monoclinic hafnia, Mn_{Hf}, charge -1, spin 2, about C1 symmetry, nucleus: Mn with 6 O at 1.88 to 2.26 Å, part of the defect and with the most spin by HSE06 (remark: not checked against measurements) => e²Qq/h (⁵⁵Mn) -57.2 MHz, EFG asymmetry parameter η 0.18